Simulation summary

Task: estimate the ωB97M-V//ωB97X-D3(BJ) result for the gas-phase electron-impact dissociative ionization BiH + e⁻ → Bi⁺ + H + 2e⁻ (remark: not checked against measurements; an atom's spin-orbit lowering may be too small).
Answer: thermodynamic threshold energy at 0 K 9.46 eV

Task: estimate the r2SCAN with semicore states result for an O atom (bonded to 3 Ga and 1 Zn at 1.92 to 2.06 Å) in amorphous In-Ga-Zn oxide (In:Ga:Zn = 1:2:1) (defect-free, quenched sample 1) (remark: such values missed their lab check; a learned potential made the glass).
Answer: ¹⁷O quadrupolar coupling constant C_Q 2.93 MHz

Q: What does transition-state theory on r2SCAN+rVV10 give for (cyclopentadienyl)tris(dimethylamido)hafnium adsorbed on a full inhibitor layer of diethyl sulfide (bound by Et2S → C4H9S* + ½ H2; 2.7 per nm²), less one molecule per cell, on pristine Cu(111) (A = 1.48 nm², P = 10 Pa) (remark: not checked against measurements; with estimated vibrations)?
A: The log₁₀ of the equilibrium fractional surface coverage of the undissociated molecule at 250 °C, reactions excluded is -6.6.

Q: What does r2SCAN ΔSCF give for an O atom (of a hydroxyl; neighbours Ga at 1.87 Å (which has 3 O), In at 2.18 Å (5 O); H at 0.984 Å; 0.98 Å from the defect) at an O vacancy holding two H (charge +2; as one H on metal and a hydroxyl; the missing O was bonded to 3 In and 1 Ga; nearest metals Ga at 1.9 Å, In at 2.3 Å, In at 2.4 Å, In at 2.6 Å and In at 3.5 Å) in low-density amorphous InGaZnO4 (5.53 g/cm³) (remark: a learned potential made the glass; includes a lasting rearrangement of the glass; without the cell's charged background, about 0.2 eV higher per unit of positive charge)?
A: The O 1s core-level binding energy shift relative to the O average in the defect-free film is 1.39 eV.

Q: What does RPBE//r2SCAN+rVV10 give for the reaction O-H* + Ru(EtCp)(dmpd) → O-Ru(dmpd)* + EtCpH (first ligand exchange; dmpd = 2,4-dimethylpentadienyl) on α-cristobalite SiO2(101) with 4.9 single silanols per nm² (1.63 nm² cell) (remark: r2SCAN+rVV10 missed its lab check on barriers)?
A: The forward reaction barrier from the adsorbed state is 1.68 eV, the ETS − E(separated reactants) is 1.85 eV, the Eb,rev referenced to the adsorbed products is 0.40 eV and the Ea,overall incl. desorption (largest energy increase from any state to a later one) is 1.85 eV.

Q: What does transition-state theory on optB88-vdW//r2SCAN+rVV10 give for the reaction OH* + CF3C2H4SH → C3H4F3S* + H2O on amorphous HfO2 with 6.7×10¹⁴ OH/cm² (A = 1.19 nm², P = 10 Pa) (remark: r2SCAN+rVV10 missed its lab check on sticking probabilities; one patch of a glass that a learned potential made; with estimated vibrations)?
A: The log10 of the forward rate constant from the adsorbed state (s⁻¹) at 250 °C is 12.3.

Q: What does r2SCAN meta-GGA give for titanium arsenide in P63/mmc (r2SCAN lattice parameters and atomic positions)?
A: The (ρ₀λ)_a, constant mean free path is 20.9 ×10⁻¹⁶ Ω m², the ρλ along the c axis at constant λ is 32.4 ×10⁻¹⁶ Ω m² and the ρλ product (constant mean free path, from the direction-averaged conductivity) is 23.7 ×10⁻¹⁶ Ω m².

Task: estimate the ωB97M(2) with measured sublimation enthalpies result for the reaction Mo(CH2CHCH2)Cp(CO)2(g) + 3/2 (CH3)2NNH2(g) → Mo(s) + 13/6 CH3CHCH2(g) + 3/2 CH3NCH2(g) + 3/2 HCN(g) + 2 CO(g) (remark: the same calculation in ωB97M-V missed its lab check).
Answer: ΔH_298K for the reaction 2.06 eV

Task: estimate the rev-vdW-DF2 result for the reaction AlH2Br(a) → AlHBr(a) + H(a) on Al-terminated γ-TiAl(110).
Answer: Al-H bond length in the transition state (breaking bond) 2.24 Å, imaginary frequency of the transition state (magnitude, rigid slab) 46 cm^-1, transition-state net Bader charge of the adsorbate -1.53 e and ZPE correction to Ea,fwd -0.05 eV

Q: What does PBEsol on r2SCAN geometries give for substitutional Sb on the Ir site at the (111) intrinsic stacking fault in iridium in Fm-3m (remark: not checked against measurements)?
A: The segregation energy at the site closest to the fault plane (negative = bound) is -0.260 eV.

Q: What does optB88-vdW//rev-vdW-DF2 give for the transfer of one O atom from adsorbed CH3NC(CH3)(O)NCH3 to the Ni(111) surface to leave adsorbed Me-amd (Me-amd: N,N'-dimethylacetamidinate) (remark: the same calculation in rev-vdW-DF2 missed its lab check)?
A: The activation energy from the adsorbed reactant is 0.36 eV.

Q: What does ωB97M-V//ωB97X-D3(BJ) give for gaseous NiO(OH)⁺ (cation of: hydroxooxonickel) (remark: a ground state's spin is unsure)?
A: The ground-state spin multiplicity (2S + 1) is 5.

Q: What does CCSD(T)//PBE0-D3(BJ) give for the gas-phase reaction TaCl5 + HF → TaFCl4 + HCl (remark: not checked against measurements; the reactants first form a complex; the barrier from the reactants' complex may be much higher)?
A: The one-step enthalpic barrier at 298 K, measured from the isolated reactants is 0.3 kJ mol⁻¹.

Q: What does r2SCAN-D4/SMD//B3LYP-D4 give for the aqueous cleavage of the Ga-N bond of Ga(OH)2(H2O)-NHGa(OH)2(H2O) (a cluster model of GaN) by H2O2 (keeping its O-O bond) (3 further explicit waters, etchant at 1 mol/L, a path on which the metal first binds the new group) (remark: this method missed its lab check; the metal has fewer neighbors than in many solids, so may react far more easily than its film; the metal may hold too few waters; ωB97M-V's barriers on metals are below measured ones; forms with a further bridge, which can be much lower, were left out)?
A: The Gibbs free energy barrier at 25 °C (largest rise from the reactants or any preceding minimum) is 69.0 kJ mol⁻¹ and the log10 of the Eyring rate constant per bond (s⁻¹) at 25 °C and 1 M etchant is 0.7.

Task: estimate the r2SCAN meta-GGA result for an O atom (bonded to 1 In, 1 Ga and 2 Zn at 1.87 to 2.60 Å) in a-In–Ga–Zn–O with cation ratio In:Ga:Zn = 1:1:2 (undefected host, quenched structure no. 2) (remark: such values missed their lab check; a learned potential made the glass).
Answer: ¹⁷O quadrupolar coupling constant C_Q 2.50 MHz and quadrupolar asymmetry parameter ηQ 0.78

Q: What does transition-state theory on HSE06-D3(BJ)//r2SCAN+rVV10 give for the reaction Mo(NtBu)2(NMe2)2 → Mo(NtBu)2(NMe2)* + NMe2* (with further changes of bonds; Mo(NtBu)2(NMe2)2 = bis(tert-butylimido)bis(dimethylamido)molybdenum) on model native oxide of Cu: Cu2O(100), bridging OH coverage 5.6 per nm² (A = 1.43 nm², P = 10 Pa) (remark: r2SCAN+rVV10 missed its lab check on sticking probabilities; a lower path may exist; other bonds change too; the product can fall back, so it assumes a further step that takes 1 s; with estimated vibrations)?
A: The log10 of the net turnover frequency in s⁻¹ at 150 °C, neglecting competing reactions is -1.5, the log10 of the net turnover frequency in s⁻¹ at 250 °C, neglecting competing reactions is -2.3, the log10 of the net turnover frequency in s⁻¹ at 350 °C, neglecting competing reactions is -4.0 and the log10 of the net turnover frequency in s⁻¹ at 450 °C, neglecting competing reactions is -6.1.

Q: What does transition-state theory on RPBE//r2SCAN+rVV10 give for the ligand transfer O* + SO2Cl2 → O-SO2Cl* + Cl*, which hands Cl to a top Ga atom (originally bonded to 3 O) on bare β-Ga2O3(010) (1.37 nm² cell) (remark: not checked against measurements; the surface is metastable, as it has a lower form)?
A: The log10 of the gas-surface reaction rate per open site in s⁻¹ at 1 Torr and 150 °C, gas phase as the initial state is -8.3, the log10 of the gas-surface reaction rate per open site in s⁻¹ at 1 Torr and 250 °C, gas phase as the initial state is -6.7 and the log10 of the gas-surface reaction rate per open site in s⁻¹ at 1 Torr and 350 °C, gas phase as the initial state is -5.6.

Q: What does r2SCAN+rVV10 give for Hf0.5Zr0.5O2 (Pca2₁) doped with Ti at 12.5% of the cation sublattice (single-domain (111) epitaxial film at 0% in-plane biaxial strain, single Hf14Zr14Ti4O64 SQS, 1 ∥ long axis, 3 ∥ polarization defined relative to the fluorite phase) (remark: not checked against measurements)?
A: The piezoelectric strain coefficient d33,f of a clamped thin film, normal to the film plane is -3.86 pm/V.

Task: estimate the ωB97M-V//ωB97X-D3(BJ) result for the gas-phase dissociative ionization e⁻ + AlMe2(AsH3) → AlMe(AsH3)⁺ + CH3 + 2 e⁻ (remark: not checked against measurements).
Answer: thermodynamic threshold energy at 0 K 8.77 eV

Q: What does harmonic transition-state theory on optB88-vdW//rev-vdW-DF2 give for the reaction cyclo[C(CH(CH3)2)CH2CH2CH(CH3)CH2CH2]* → cyclo[C(CH(CH3)2)CH2CH2CH(CH3)CH2CH]* + H* on Ru(10-11) (remark: the same calculation in rev-vdW-DF2 missed its lab check on barriers)?
A: The log10(k1/s⁻¹), forward step, T = 200 °C is 13.0, the log10(k1/s⁻¹), forward step, T = 300 °C is 13.1, the log10(k1/s⁻¹), forward step, T = 400 °C is 13.1 and the common logarithm of the rate constant of the back reaction in s⁻¹ per site, at 300 °C and unit coverages is 6.0.

Q: What does GGA-PBEsol give for Mg/La co-doped CaTiO3 perovskite (1 Mg replacing Ti and 2 La replacing Ca per 8 f.u.) (most favorable arrangement found, cell and ions relaxed, space group P1, pseudo-cubic axes with a ≤ b ≤ c, monodomain fixed-strain response at 0 K) (remark: the same calculation in r2SCAN+rVV10 missed its lab check; the perovskite cell's tilts and polarity may come from its cation order; functionals disagree on how polar it is; the cell is polar, so this may be a frozen ferroelectric's response; r2SCAN+rVV10 overestimates undoped CaTiO3's permittivity)?
A: The avg. static dielectric constant κ is 122, the a-axis static dielectric constant is 198, the static permittivity εb is 86.6 and the static dielectric constant along c is 81.8.

Task: estimate the scalar-relativistic r2SCAN result for an isolated pair of neutral Ru and Hg atoms (lowest electronic state found, classical scattering by the repulsive part of the potential, Ru striking Hg at rest, by laboratory energy) (remark: not checked against measurements).
Answer: nuclear stopping power per unit atomic number density at 150 eV 368 eV Å², nuclear stopping power per unit atomic number density at 451 eV 713 eV Å², nuclear stopping power per unit atomic number density at 1504 eV 1390 eV Å² and nuclear stopping power per unit atomic number density at 4512 eV 2350 eV Å²

Q: What does RPBE give for a surface Ca vacancy on Ca-terminated CaSi(110) (CrB structure) (ideal bulk truncation, energetically most favorable termination) (remark: the same calculation in r2SCAN missed its lab check on pure metals' adatoms; uses lower magnetic states in which it wasn't relaxed; this ideal face wouldn't be stable in equilibrium)?
A: The migration barrier along [001] is 0.48 eV and the diffusion barrier Em perpendicular to [001] is 0.82 eV.

Task: estimate the r2SCAN+rVV10 result for a free-standing slab model of the anatase (I41/amd) TiO2 (112) surface containing 6 cation layers (1 HF adsorbed on each surface per 29 Å² cell) (remark: not checked against measurements).
Answer: mean surface M–(μ_2-OH) distance 1.99 Å and average Bader charge on surface OH groups coordinated to 2 metal atoms -0.58 e